DFT results

* Ac5O4(SeO3)2Cl3 (C2/m): r²SCAN average QTAIM atomic volume of Ac 22.3 Å^3, average QTAIM atomic volume of Se 15.3 Å^3, average QTAIM atomic volume of Cl 31.9 Å^3, average QTAIM atomic volume of O 14.7 Å^3
* monoclinic BiAgSr2O6 (P2_1/c, monoclinic): r²SCAN average QTAIM atomic volume of Ag 16.0 Å^3, average QTAIM atomic volume of Sr 16.9 Å^3, average QTAIM atomic volume of Bi 13.0 Å^3, average QTAIM atomic volume of O 14.5 Å^3
* rhombohedral In2MnGeO6 (R3, rhombohedral): r2SCAN+U average QTAIM atomic volume of Mn 10.1 Å^3, average QTAIM atomic volume of In 11.9 Å^3, average QTAIM atomic volume of Ge 6.3 Å^3, average QTAIM atomic volume of O 12.5 Å^3
* Ti2InC (R3m): r²SCAN average QTAIM atomic volume of Ti 10.4 Å^3, average QTAIM atomic volume of In 25.6 Å^3, average QTAIM atomic volume of C 13.7 Å^3
* orthorhombic CsAuCmTe3 (Cmcm, orthorhombic): r2SCAN+rVV10 average QTAIM atomic volume of Cs 38.1 Å^3, average QTAIM atomic volume of Au 26.3 Å^3, average QTAIM atomic volume of Cm 20.9 Å^3, average QTAIM atomic volume of Te 42.2 Å^3
* tetragonal ordered Sr0.5Ca0.5Se (P4/nmm, tetragonal): r2SCAN+rVV10 average QTAIM atomic volume of Sr 18.8 Å^3, average QTAIM atomic volume of Ca 14.4 Å^3, average QTAIM atomic volume of Se 39.8 Å^3
* tetragonal Ga2CoMn (I4/mmm, tetragonal): r²SCAN average QTAIM atomic volume of Mn 11.5 Å^3, average QTAIM atomic volume of Co 12.9 Å^3, average QTAIM atomic volume of Ga 13.9 Å^3
* trigonal Rh2YBa3O9 (P-3m1, trigonal): r²SCAN average QTAIM atomic volume of Ba 21.7 Å^3, average QTAIM atomic volume of Y 11.5 Å^3, average QTAIM atomic volume of Rh 10.3 Å^3, average QTAIM atomic volume of O 12.4 Å^3
* LaFe2Ga3 (Cmcm): r²SCAN average QTAIM atomic volume of La 23.4 Å^3, average QTAIM atomic volume of Fe 14.5 Å^3, average QTAIM atomic volume of Ga 18.0 Å^3
* monoclinic CoYC2 (Cc, monoclinic): r²SCAN average QTAIM atomic volume of Y 13.5 Å^3, average QTAIM atomic volume of Co 12.7 Å^3, average QTAIM atomic volume of C 10.9 Å^3
* tetragonal SnMg2YN (P4/mmm, tetragonal): r²SCAN average QTAIM atomic volume of Y 15.0 Å^3, average QTAIM atomic volume of Mg 6.3 Å^3, average QTAIM atomic volume of Sn 45.2 Å^3, average QTAIM atomic volume of N 19.6 Å^3
* monoclinic Pu2UK3S6 (C2/m, monoclinic): r2SCAN+rVV10 average QTAIM atomic volume of K 20.9 Å^3, average QTAIM atomic volume of U 21.2 Å^3, average QTAIM atomic volume of Pu 21.1 Å^3, average QTAIM atomic volume of S 32.6 Å^3